Simulation summary

Task: estimate the vdW-DF3-opt1 result for In2Al2AsP3 (#156).
Answer: atomic volume 23.6 Å³/atom

Q: What does PBEsol+DMFT give for ScHfV2P2 (#107)?
A: The largest screened d-shell local moment in the paramagnetic phase is 0.132 μB, the maximum instantaneous local moment of a d shell is 1.805 μB and the QP mass enhancement is 1.171.

Q: What does MACE-MPA-0 (machine-learned potential) give for Hf4TaW3Si4 (I-42m) (-2.25% biaxial strain in the (001) plane)?
A: The lowest q = 0 optical phonon frequency ν_opt (minus sign if imaginary) is -73.35 cm⁻¹.

Task: estimate the DFT-HSE06 result for TaRuAl (I4mm) (on the lattice of MoRuAl).
Answer: DOS near EF (about ±0.2 eV) 0.464 states/eV per atom and Fermi velocity averaged over the Fermi surface 3.752 10⁵ m/s

Q: What does DFT-PBEsol give for Mg2LiTlSe4 (#8)?
A: The ΔEf is -0.89 eV per atom.

Q: What does DFT-r2SCAN give for W2MoSi6 (#69)?
A: The room-temperature resistivity is 12.2 μΩ cm.

Q: What does DFT-r2SCAN give for FeNi5 (#187)?
A: The DOS near EF (about ±0.2 eV) is 1.042 states/eV per atom, the spin polarisation near the Fermi level is -72.88 % and the maximum local spin moment is 2.832 μB.

Q: What does DFT-r2SCAN give for BaSr2ZrAl2O9 (P-3m1)?
A: The density is 5.416 g/cm³, the average nearest-neighbor distance ⟨dNN⟩ is 2.091 Å, the cell parameter a is 5.575 Å, the cell length c is 6.854 Å, the average nearest-neighbor distance around Sr (CN = 12) is 2.790 Å and the average nearest-neighbor distance around Ba (CN = 12) is 2.796 Å.

Task: estimate the DFT-r2SCAN result for Ti3In (#139) (uniaxially strained by +1% along [001]).
Answer: atomic volume 18.1 Å³/atom

Task: estimate the GW (G₀W₀@r2SCAN) result for MgCN2 (#166) (under +1.5% shear between [11-20] and [1-100]).
Answer: theoretical energy band gap 6.52 eV

Task: estimate the MACE-MPA-0 (machine-learned potential) result for Ti6Co4CuAg (#139).
Answer: bulk elastic modulus 137 GPa

Task: estimate the DFT-r2SCAN result for Ca3N2 (#164).
Answer: cell parameter a 3.881 Å, cell length c 6.565 Å, density 2.875 g/cm³ and average nearest-neighbor distance ⟨dNN⟩ 2.417 Å
Experimentally, Ca3N2 (cubic, Ia-3) has a density of 2.63 g/cm³ (X-ray).